DFT results

According to a calculation of effective masses (r²SCAN on HSE06's structure, without spin-orbit coupling), Cs2Al2As2O7 in #164 has a ⟨mh*⟩ of 8.49 m_0, an electron density-of-states effective mass of 1.75 m_0, a m*e along the lightest axis of 0.86 m_0, an electron effective mass in the heaviest direction of 1.36 m_0, an energy separation to the next conduction band at the CBM of 1.15 eV and a hole DOS mass of 17.89 m_0.
According to r²SCAN, averaged at 300 K, Ac2ZnO4 in #139 has a ⟨mh*⟩ of 0.71 m_0.